First-principles data

YCd3P3 in P63/mmc, no. 194 / DFT-HSE06 / calculated band gap 1.27 eV